DFT results

Task: estimate the LDA result for S_Te (site 1 of 2) in BiSc5Te4 (space group C2/m, No. 12) (site fraction 1/12).
Answer: electronic DOS in a window of about ±0.4 eV centered on the Fermi energy 0.616 states/eV per atom

Task: estimate the PBEsol result for a neutral Se vacancy (site 3 of 3) in WSn3S4Se4 (space group Cm) (24-atom cell).
Answer: electronic DOS in a window of about ±0.4 eV centered on the Fermi energy 0.386 states/eV per atom

Task: estimate the LDA result for Au_Y in YB6 (space group Pm-3m, No. 221) (site fraction 1/4).
Answer: electronic DOS in a window of about ±0.4 eV centered on the Fermi energy 0.123 states/eV per atom

Task: estimate the SCAN result for Sn2Cu9Mg (space group R-3m, No. 166).
Answer: electronic DOS in a window of about ±0.4 eV centered on the Fermi energy 0.328 states/eV per atom

Task: estimate the r²SCAN result for neutral Si_Ge (site 4 of 7) in Ge7Si2C3 (space group Cm, No. 8) (36 atoms/cell).
Answer: electronic DOS in a window of about ±0.4 eV centered on the Fermi energy 0.049 states/eV per atom

Q: What does HSE12s give for Pb substituting for Al (8-fold site) in HfNi4Al3 (space group R-3m) (1 in 12)?
A: The electronic DOS in a window of about ±0.4 eV centered on the Fermi energy is 0.373 states/eV per atom.

Q: What does r²SCAN give for In_Ti in CoTiSi (space group P-62m, No. 189) (site fraction 1/9) (remark: doubtful: the average over energy may be far from the value at the Fermi level itself, and can even change the other way)?
A: The electronic DOS in a window of about ±0.4 eV centered on the Fermi energy is 0.645 states/eV per atom.

Task: estimate the PBEsol result for Hg_Ga (site 2 of 3) in Ga4Zn3Ca2Si (space group C222, No. 21) (site fraction 1/12).
Answer: electronic DOS in a window of about ±0.4 eV centered on the Fermi energy 0.269 states/eV per atom

Q: What does r²SCAN give for In2Ga2N3As (space group R3m)?
A: The electronic DOS in a window of about ±0.4 eV centered on the Fermi energy is 0.066 states/eV per atom.

Task: estimate the r²SCAN result for Ga_Al (7-fold site) in Al5Zn2Sr (space group Immm, No. 71) (site fraction 1/20).
Answer: electronic DOS in a window of about ±0.4 eV centered on the Fermi energy 0.247 states/eV per atom

Q: What does HSE12s give for P_N in In2Zr6N (space group Fm-3m, No. 225) (site fraction 1/4)?
A: The electronic DOS in a window of about ±0.4 eV centered on the Fermi energy is 0.762 states/eV per atom.

Q: What does HSE06 give for neutral C_i in Zn11NiHf (space group P-1, No. 2) (26 atoms/cell)?
A: The electronic DOS in a window of about ±0.4 eV centered on the Fermi energy is 0.216 states/eV per atom.

Q: What does optB86b-vdW give for SrIr2SnSb (space group P4/nmm)?
A: The electronic DOS in a window of about ±0.4 eV centered on the Fermi energy is 0.598 states/eV per atom.

Task: estimate the HSE06 result for BaCu2Si (space group Pmmn).
Answer: electronic DOS in a window of about ±0.4 eV centered on the Fermi energy 0.261 states/eV per atom

Task: estimate the rVV10 result for Br_Se (site 1 of 4) in TaZr2TiSe8 (space group C2/m, No. 12) (site fraction 1/16).
Answer: electronic DOS in a window of about ±0.4 eV centered on the Fermi energy 0.382 states/eV per atom

Task: estimate the r²SCAN result for ZrTiSi4 (space group P-1).
Answer: electronic DOS in a window of about ±0.4 eV centered on the Fermi energy 0.268 states/eV per atom